{"compound": "a-In-Zn-O (cation ratio In:Zn = 2:1)", "system": "O atom (of those within 4 Å) whose 1s level changes most at interstitial H (charge -1)", "method": "HSE06 ΔSCF on r2SCAN geometries", "remark": "not checked against measurements; a learned potential made the glass; without the cell's charged background, about 0.2 eV higher per unit of positive charge; some sites may ionize in a larger cell; some sites aren't minima in HSE06; some sites include a lasting rearrangement of the glass; most sites probably have a lower form", "average O 1s chemical shift from the mean oxygen binding energy in the defect-free film (33 sites) [eV]": -0.35, "lowest O 1s core-level shift among 33 sites, relative to the mean O 1s binding energy of the defect-free film [eV]": -1.11, "O 1s core-level binding energy shift relative to the O average in the defect-free film (maximum over 33 sites) [eV]": 0.42, "O 1s core-level binding energy shift relative to the O average in the defect-free film, averaged over the 4 sites bonded to 2 In and 1 Zn [eV]": -0.54, "O 1s core-level binding energy shift relative to the O average in the defect-free film, averaged over the 4 sites bonded to 2 In and 2 Zn [eV]": -0.21, "O 1s BE shift vs. the defect-free film's O mean (average of the 6 sites with 3 In as bonded neighbors) [eV]": -0.64}
{"compound": "In₂O₃ (amorphous)", "system": "O atom (of a hydroxyl; neighbours In at 2.22 Å (which has 6 O), In at 2.24 Å (4 O), In at 2.46 Å (6 O); H at 1.004 Å; 1.0 Å from the defect) at interstitial H (charge -1; as a hydroxyl; nearest metals In at 2.5 Å, In at 2.6 Å, In at 2.7 Å, In at 2.8 Å and In at 2.9 Å)", "method": "HSE06 ΔSCF on r2SCAN geometries", "remark": "a learned potential made the glass; it may ionize in a larger cell; metals trap two of the electrons, and in HSE06 such forms are almost never as stable as charge +1; includes a lasting rearrangement of the glass; without the cell's charged background, about 0.2 eV higher per unit of positive charge", "O 1s chemical shift in binding energy, referenced to the average of all O sites in the defect-free film [eV]": 1.42}
{"compound": "a-In–Ga–Zn–O with cation ratio In:Ga:Zn = 2:3:1", "system": "O atom (neighbours Ga at 1.82 Å (which has 4 O), In at 2.05 Å (5 O), In at 2.15 Å (6 O); 1.91 Å from the defect) at an O vacancy (charge +2; the missing O was bonded to 2 In, 1 Ga and 1 Zn; nearest metals In at 2.3 Å, In at 2.6 Å, Zn at 2.7 Å, Ga at 2.7 Å and In at 3.4 Å)", "method": "r2SCAN ΔSCF", "remark": "not checked against measurements; a learned potential made the glass; without the cell's charged background, about 0.2 eV higher per unit of positive charge", "O 1s chemical shift in binding energy, referenced to the average of all O sites in the defect-free film [eV]": 0.78}
{"compound": "a-In–Ga–Zn–O with cation ratio In:Ga:Zn = 1:3:2", "system": "O atom (of a hydroxyl; neighbours Ga at 2.00 Å (which has 5 O), In at 2.38 Å (6 O); H at 0.966 Å; 0.97 Å from the defect) at interstitial H (charge -1; as a hydroxyl; nearest metals Ga at 2.4 Å, Ga at 2.7 Å, Ga at 2.7 Å, In at 2.7 Å and In at 2.8 Å)", "method": "r2SCAN ΔSCF", "remark": "a learned potential made the glass; metals trap two of the electrons, and in HSE06 such forms are almost never as stable as charge +1; without the cell's charged background, about 0.2 eV higher per unit of positive charge", "O 1s chemical shift in binding energy, referenced to the average of all O sites in the defect-free film [eV]": 0.44}
{"compound": "SiO₂/Si(001)", "system": "O atom (bonded to 2 Si at 1.62 to 1.63 Å with an angle of 129°; 4.1 Å from the defect's centre; 2.1 Å into the amorphous SiO2 from the interface) at an O dangling bond (backed by one Si) with added CH3 (charge 0; 4.8 Å into the amorphous SiO2 from the interface) in a stack", "method": "r2SCAN ΔSCF on HSE06 geometries", "remark": "atoms' shifts narrowly missed their lab check; one small model of the interface", "O 1s binding energy shift relative to the average inside the defect-free amorphous SiO₂ [eV]": -0.61}
{"compound": "distorted cubic TaN(100) without adsorbates", "system": "O atom (bonded to Ru, and to Ta of the surface; one of 4 alike) of intact adsorbed RuO4, adsorbed at an areal density of 0.65/nm²", "method": "r2SCAN ΔSCF on r2SCAN+rVV10 geometries", "remark": "not checked against measurements; the thin slab distorts; the surface is metastable, as it has a lower form; partly dissociated, with a bond stretched by over 18%; may be in another magnetic state; the slab is probably too thin, so it may be 0.4 eV off; a bond of the surface opens", "ΔBE(O 1s) vs. O bonded to Ru in RuO₄(g) (adsorbate-free surface work function Φ added) [eV]": -5.97, "O 1s BE shift, initial-state part (adsorbate-free surface WF added, reference: O bonded to Ru in gas-phase RuO₄) [eV]": -3.35, "O 1s BE shift due to final-state effects, referenced to O bound to Ru in RuO₄ vapor (WF of the adsorbate-free surface added to the BE) [eV]": -2.62}
{"compound": "amorphous InGaZnO₄ cooled from the melt at 270 K/ps", "system": "O atom (neighbours Zn at 1.88 Å (which has 4 O), Zn at 1.97 Å (3 O), Zn at 1.98 Å (4 O), Zn at 2.05 Å (4 O); 2.69 Å from the defect) at an O vacancy holding one H (charge -1; as H on metal; the missing O was bonded to 1 In, 1 Ga and 2 Zn; nearest metals Ga at 1.7 Å, Zn at 1.9 Å, In at 2.1 Å, Zn at 2.2 Å and Zn at 3.4 Å)", "method": "LAK ΔSCF on r2SCAN geometries", "remark": "not checked against measurements; a learned potential made the glass; metals trap two of the electrons, and in HSE06 such forms are almost never as stable as charge +1; without the cell's charged background, about 0.2 eV higher per unit of positive charge", "O 1s chemical shift in binding energy, referenced to the average of all O sites in the defect-free film [eV]": -0.15}
{"compound": "amorphous In-Ga-Zn oxide (In:Ga:Zn = 3:1:2)", "system": "O atom (of a hydroxyl; neighbours Ga at 1.83 Å (which has 4 O), In at 2.19 Å (6 O); H at 0.973 Å; 0.97 Å from the defect) at interstitial H (charge -1; as a hydroxyl; nearest metals Ga at 2.3 Å, In at 2.6 Å, In at 2.8 Å, In at 2.8 Å and Ga at 3.0 Å)", "method": "LAK ΔSCF on r2SCAN geometries", "remark": "a learned potential made the glass; it may ionize in a larger cell; metals trap two of the electrons, and in HSE06 such forms are almost never as stable as charge +1; without the cell's charged background, about 0.2 eV higher per unit of positive charge", "O 1s chemical shift in binding energy, referenced to the average of all O sites in the defect-free film [eV]": 1.64}
{"compound": "SiO₂/GaN system (polar GaN orientations)", "system": "added O atom (bonded to 3 Ga at 1.95 to 2.00 Å; 0.3 Å into the amorphous SiO2 from the interface at the Ga face (0001) of GaN) at a Ga dangling bond (backed by three N) with added O (charge -1; 0.2 Å into the GaN from the interface at the Ga face (0001) of GaN) in a stack", "method": "PBEsol ΔSCF on HSE06 geometries", "remark": "atoms' shifts narrowly missed their lab check; one small model of the interface", "O 1s binding energy shift relative to the average inside the defect-free amorphous SiO₂ [eV]": -2.53, "ΔE_init(O 1s) relative to the mean binding energy inside defect-free a-SiO₂ [eV]": -0.55, "ΔBE(O 1s), final-state component, w.r.t. avg. BE inside defect-free a-SiO₂ [eV]": -1.98}
{"compound": "SiO2 on 4H-SiC(1-100)", "system": "O atom (bonded to 1 C at 1.45 Å and 1 Si at 1.63 Å with an angle of 118°; 2.6 Å from the defect's centre; 1.0 Å into the amorphous SiO2 from the interface) at a Si dangling bond (backed by three C) (charge -1; 0.2 Å into the 4H-SiC from the interface) in a stack", "method": "r2SCAN ΔSCF on HSE06 geometries", "remark": "atoms' shifts narrowly missed their lab check; one small model of the interface", "O 1s binding energy shift relative to the average inside the defect-free amorphous SiO₂ [eV]": -1.68}
{"compound": "Al₂O₃ layer on the (0001) surface of Al₀.₂₅Ga₀.₇₅N", "system": "O atom (bonded to 3 Al at 1.71 to 1.83 Å; 4.4 Å from the defect's centre; 5.0 Å into the amorphous Al2O3 from the interface at the Ga face (0001) of Al0.25Ga0.75N) at an O vacancy (charge +2; 3.6 Å into the amorphous Al2O3 from the interface at the Ga face (0001) of Al0.25Ga0.75N) in a stack", "method": "PBEsol ΔSCF on HSE06 geometries", "remark": "atoms' shifts narrowly missed their lab check; one small model of the interface; the glass has partly ordered; includes a wider rearrangement of the stack", "O 1s binding energy shift relative to the average inside the defect-free amorphous Al₂O₃ [eV]": 0.17, "ΔE_init(O 1s) relative to the mean binding energy inside defect-free a-Al₂O₃ [eV]": -0.11, "ΔBE(O 1s), final-state component, w.r.t. avg. BE inside defect-free a-Al₂O₃ [eV]": 0.28}
{"compound": "β-trisilicon tetranitride", "system": "pair made of O in an interstitial position and a substitutional Hf impurity at the Si site, charge 0, atom: O with 1 N at 1.49 Å and 1 Hf at 2.03 Å, part of the defect", "method": "r2SCAN ΔSCF", "remark": "such values missed their lab check", "O 1s XPS chemical shift vs. O on the N site (q = +1) [eV]": -2.65, "initial-state O 1s binding-energy shift with respect to the O_N defect with charge +1 [eV]": -2.24, "final-state contribution to the O 1s core-level shift relative to O on the N site in charge state +1 [eV]": -0.41}